Computed values

indium gallium oxide (amorphous, 1 In per 5 Ga), O atom (bonded to 3 Ga; 2.81 Å from the defect) at an O vacancy holding one H (charge -1; as H on metal; the missing O was bonded to 4 Ga; nearest metals Ga at 1.4 Å, Ga at 1.8 Å, Ga at 2.3 Å, Ga at 2.5 Å and Ga at 3.3 Å) / LAK on r2SCAN geometries (remark: such values missed their lab check; a learned potential made the glass; it may ionize in a larger cell; metals trap two of the electrons, and in HSE06 such forms are almost never as stable as charge +1; the sign means little, as η is near 1) / ¹⁷O C_Q 4.12 MHz
indium gallium oxide (amorphous, 1 In per 2 Ga), O atom (bonded to 3 Ga at 1.84 to 1.89 Å), defect-free, quenched sample 3 / r2SCAN with semicore states (remark: such values missed their lab check; a learned potential made the glass) / ¹⁷O C_Q 6.48 MHz
indium zinc oxide (amorphous, 2 In per 1 Zn), O atom (bonded to 4 In; 3.62 Å from the defect) at an O vacancy holding one H (charge +1; as H on metal; the missing O was bonded to 2 In and 1 Zn; nearest metals Zn at 1.8 Å, In at 2.1 Å, In at 2.6 Å, In at 3.7 Å and Zn at 3.8 Å) / LAK on r2SCAN geometries (remark: such values missed their lab check; a learned potential made the glass; includes a lasting rearrangement of the glass) / ¹⁷O C_Q -1.47 MHz
gallium zinc oxide (amorphous, 1 Ga per 2 Zn), O atom (bonded to 1 Ga and 3 Zn; 3.25 Å from the defect) at an O vacancy (charge 0; the missing O was bonded to 3 Ga; nearest metals Ga at 1.4 Å, Ga at 1.7 Å, Ga at 2.4 Å, Zn at 3.4 Å and Zn at 3.7 Å) / r2SCAN (remark: such values missed their lab check; a learned potential made the glass; includes a lasting rearrangement of the glass) / ¹⁷O C_Q -1.99 MHz / asymmetry parameter η of the electric field gradient tensor 0.22
gallium zinc oxide (amorphous, 2 Ga per 1 Zn), O atom (bonded to 3 Ga at 1.87 to 2.01 Å), defect-free, quenched sample 6 / LAK on r2SCAN geometries (remark: such values missed their lab check; a learned potential made the glass) / ¹⁷O C_Q 4.87 MHz
amorphous Ga2O3, O atom (bonded to 3 Ga; 2.94 Å from the defect) at interstitial H (charge -1; as a hydroxyl; nearest metals Ga at 2.5 Å, Ga at 2.5 Å, Ga at 2.7 Å, Ga at 2.9 Å and Ga at 3.1 Å) / LAK on r2SCAN geometries (remark: such values missed their lab check; a learned potential made the glass; metals trap two of the electrons) / ¹⁷O C_Q 5.98 MHz
gallium zinc oxide (amorphous, 1 Ga per 1 Zn), O atom (bonded to 2 Ga and 1 Zn; 3.03 Å from the defect) at interstitial H (charge -1; as H on metal; nearest metals Zn at 1.6 Å, Zn at 1.6 Å, Ga at 2.7 Å, Ga at 3.0 Å and Ga at 3.4 Å) / LAK on r2SCAN geometries (remark: such values missed their lab check; a learned potential made the glass; usually not the lowest form at this charge; includes a lasting rearrangement of the glass) / ¹⁷O C_Q 4.80 MHz
amorphous In-Ga-Zn-O (In:Ga:Zn = 1:4:1), O atom (bonded to 1 In and 2 Ga; 2.78 Å from the defect) at an O vacancy with one H 3.1 Å away (charge -1; as H on metal; the missing O was bonded to 3 Ga; the metals nearest to the vacant site are Ga at 1.6 Å, Ga at 2.3 Å, Ga at 2.6 Å, Ga at 3.0 Å and Zn at 3.2 Å) / LAK on r2SCAN geometries (remark: such values missed their lab check; a learned potential made the glass; it may ionize in a larger cell; metals trap two of the electrons, and in HSE06 such forms are almost never as stable as charge +1; includes a lasting rearrangement of the glass) / ¹⁷O C_Q 5.13 MHz
indium zinc oxide (amorphous, 5 In per 1 Zn), O atom (bonded to 4 In at 2.10 to 2.29 Å), defect-free, quenched sample 6 / r2SCAN with semicore states (remark: such values missed their lab check; a learned potential made the glass) / ¹⁷O C_Q 1.90 MHz
indium gallium oxide (amorphous, 1 In per 1 Ga), O atom (bonded to 3 In and 1 Ga; 3.02 Å from the defect) at an O vacancy (charge +2; the missing O was bonded to 2 In and 1 Ga; nearest metals In at 1.9 Å, In at 2.3 Å, Ga at 2.6 Å, Ga at 3.1 Å and In at 3.2 Å) / HSE06 on r2SCAN geometries (remark: such values missed their lab check; a learned potential made the glass) / ¹⁷O C_Q 3.08 MHz
amorphous In2O3, O atom (bonded to 4 In; 3.99 Å from the defect) (the higher in coupling of 2 such) at interstitial H (charge -1; as a hydroxyl; nearest metals In at 2.4 Å, In at 2.5 Å, In at 2.7 Å, In at 2.9 Å and In at 2.9 Å) / LAK on r2SCAN geometries (remark: such values missed their lab check; a learned potential made the glass; it may ionize in a larger cell; metals trap two of the electrons, and in HSE06 such forms are almost never as stable as charge +1; includes a lasting rearrangement of the glass) / ¹⁷O C_Q 3.27 MHz
amorphous In-Ga-Zn-O (In:Ga:Zn = 10:1:1), O atom (bonded to 4 In; 3.44 Å from the defect) at an O vacancy (charge +2; the missing O was bonded to 2 In and 1 Zn; nearest metals Zn at 1.7 Å, In at 2.5 Å, In at 2.6 Å, In at 3.4 Å and In at 3.5 Å) / HSE06 on r2SCAN geometries (remark: such values missed their lab check; a learned potential made the glass; the sign means little, as η is near 1) / ¹⁷O C_Q -1.98 MHz
amorphous In-Ga-Zn-O (In:Ga:Zn = 1:1:4), O atom (bonded to 1 In, 1 Ga and 2 Zn at 1.90 to 2.25 Å), defect-free, quenched sample 6 / LAK on r2SCAN geometries (remark: such values missed their lab check; a learned potential made the glass) / ¹⁷O C_Q 2.86 MHz
amorphous In-Ga-Zn-O (In:Ga:Zn = 2:3:1), O atom (bonded to 2 In and 1 Ga; 3.09 Å from the defect) at an O vacancy with one H 2.9 Å away (charge -1; as H on metal; the missing O was bonded to 2 In and 2 Ga; the metals nearest to the vacant site are Zn at 0.9 Å, In at 2.2 Å, In at 2.4 Å, Ga at 2.6 Å and Zn at 3.4 Å) / LAK on r2SCAN geometries (remark: such values missed their lab check; a learned potential made the glass; metals trap two of the electrons, and in HSE06 such forms are almost never as stable as charge +1) / ¹⁷O C_Q 4.40 MHz
amorphous In-Ga-Zn-O (In:Ga:Zn = 2:1:3), O atom (bonded to 2 In and 2 Zn; 2.78 Å from the defect) at an O vacancy holding two H (charge 0; as two H on metals; the missing O was bonded to 4 In; nearest metals In at 2.2 Å, In at 2.3 Å, In at 2.4 Å, In at 2.8 Å and Zn at 3.0 Å) / HSE06 on r2SCAN geometries (remark: such values missed their lab check; a learned potential made the glass) / ¹⁷O C_Q -2.91 MHz
indium gallium oxide (amorphous, 3 In per 1 Ga), O atom (bonded to 4 In at 2.11 to 2.25 Å), defect-free, quenched sample 7 / LAK on r2SCAN geometries (remark: such values missed their lab check; a learned potential made the glass) / ¹⁷O C_Q 3.40 MHz
indium zinc oxide (amorphous, 1 In per 3 Zn), O atom (bonded to 2 In and 2 Zn; 3.71 Å from the defect) at interstitial H (charge -1; as a hydroxyl; nearest metals Zn at 2.5 Å, Zn at 2.6 Å, Zn at 2.7 Å, Zn at 2.7 Å and In at 2.9 Å) / HSE06 on r2SCAN geometries (remark: such values missed their lab check; a learned potential made the glass; it may ionize in a larger cell; metals trap two of the electrons, and in HSE06 such forms are almost never as stable as charge +1; includes a lasting rearrangement of the glass) / ¹⁷O C_Q -2.53 MHz
indium gallium oxide (amorphous, 2 In per 1 Ga), O atom (bonded to 3 In; to 3 In and 1 Ga without the defect; 1.91 Å from the defect) at an O vacancy holding one H (charge +1; as H on metal; the missing O was bonded to 2 In and 2 Ga; nearest metals In at 1.9 Å, Ga at 2.0 Å, In at 2.1 Å, Ga at 2.9 Å and Ga at 3.6 Å) / LAK on r2SCAN geometries (remark: such values missed their lab check; a learned potential made the glass; includes a lasting rearrangement of the glass; the sign means little, as η is near 1) / ¹⁷O C_Q -3.91 MHz
amorphous In-Zn oxide (In:Zn = 1:2), O atom (bonded to 1 In and 3 Zn at 1.93 to 2.15 Å), defect-free, quenched sample 7 / r2SCAN with semicore states (remark: such values missed their lab check; a learned potential made the glass) / ¹⁷O C_Q 2.27 MHz
gallium zinc oxide (amorphous, 5 Ga per 1 Zn), O atom (bonded to 3 Ga; 2.74 Å from the defect) at interstitial H (charge +1; as a hydroxyl; nearest metals Ga at 2.3 Å, Zn at 2.4 Å, Zn at 2.8 Å, Ga at 3.0 Å and Ga at 3.3 Å) / HSE06 on r2SCAN geometries (remark: such values missed their lab check; a learned potential made the glass) / ¹⁷O C_Q 5.03 MHz
indium zinc oxide (amorphous, 1 In per 5 Zn), O atom (bonded to 2 In and 2 Zn; 3.00 Å from the defect) at an O vacancy holding two H (charge 0; as two H on metals; the missing O was bonded to 2 In and 2 Zn; nearest metals Zn at 1.9 Å, In at 2.2 Å, In at 2.5 Å, Zn at 2.7 Å and Zn at 3.6 Å) / LAK on r2SCAN geometries (remark: such values missed their lab check; a learned potential made the glass) / ¹⁷O C_Q 2.49 MHz
a-InGaZnO4 (cooling rate 3 K/ps), O atom (bonded to 2 In and 1 Zn; 2.71 Å from the defect) at an O vacancy holding one H (charge -1; as H on metal; the missing O was bonded to 2 Ga and 2 Zn; nearest metals Ga at 1.6 Å, Zn at 1.7 Å, Zn at 2.0 Å, Ga at 2.5 Å and Zn at 3.4 Å) / r2SCAN (remark: such values missed their lab check; a learned potential made the glass; it may ionize in a larger cell; metals trap two of the electrons, and in HSE06 such forms are almost never as stable as charge +1; the sign means little, as η is near 1) / ¹⁷O C_Q 4.70 MHz / asymmetry parameter η of the electric field gradient tensor 0.92
amorphous In-Ga-Zn-O (In:Ga:Zn = 1:2:1), O atom (bonded to 1 In, 1 Ga and 1 Zn; 3.13 Å from the defect) at an O vacancy holding two H (charge +2; as one H on metal and a hydroxyl; the missing O was bonded to 2 In, 1 Ga and 1 Zn; nearest metals Zn at 2.0 Å, In at 2.2 Å, In at 2.3 Å, Ga at 2.5 Å and In at 3.4 Å) / HSE06 on r2SCAN geometries (remark: such values missed their lab check; a learned potential made the glass) / ¹⁷O C_Q 2.92 MHz
amorphous In-Zn oxide (In:Zn = 1:1), O atom (bonded to 2 In and 2 Zn; 3.01 Å from the defect) at interstitial H (charge -1; as H on metal; nearest metals In at 1.8 Å, Zn at 2.6 Å, In at 3.1 Å, Zn at 3.1 Å and Zn at 3.1 Å) / LAK on r2SCAN geometries (remark: such values missed their lab check; a learned potential made the glass; usually not the lowest form at this charge) / ¹⁷O C_Q -2.11 MHz